First-principles data

HfS$_2$, P-3m1 phase, with 2.08% of S replaced by As (6.2 × 10^20 cm^-3), bulk layered material, ordered neutral dopants, lattice constants fixed at pristine r2SCAN+rVV10 values, SOC neglected / HSE06 on r2SCAN+rVV10 geometries (remark: not checked against measurements; the valence band edge is ill-defined) / calculated lowest minority-spin in-gap impurity band centre, E − E$_{VBM}$ 0.10 eV / calculated bottom of the lowest in-gap impurity band (minority spin) above the VBM 0.02 eV / calculated E$_{top}$ − E$_{VBM}$ of the lowest minority-spin in-gap impurity band 0.30 eV / electron filling of the lowest-energy minority-spin impurity band in the bandgap 100 % / percentage of the lowest minority-spin impurity band in the gap residing on As 26 % / weight of the lowest minority-spin in-gap impurity band on the atoms neighboring As 16 %
Zn-doped 3C-SiC (F-43m) with 6.25% of the C sites substituted (3.0×10²¹ cm⁻³), periodic dopants in the neutral charge state, lattice vectors of the r2SCAN-relaxed undoped host, spin-orbit effects omitted / HSE06 on r2SCAN geometries (remark: not checked against measurements; the valence band edge is ill-defined) / calculated lowest minority-spin in-gap impurity band centre, E − E$_{VBM}$ 1.99 eV / calculated bottom of the lowest in-gap impurity band (minority spin) above the VBM 1.79 eV / calculated E$_{top}$ − E$_{VBM}$ of the lowest minority-spin in-gap impurity band 2.23 eV / electron filling of the lowest-energy minority-spin impurity band in the bandgap 76 % / percentage of the lowest minority-spin impurity band in the gap residing on Zn 26 % / weight of the lowest minority-spin in-gap impurity band on the atoms neighboring Zn 31 %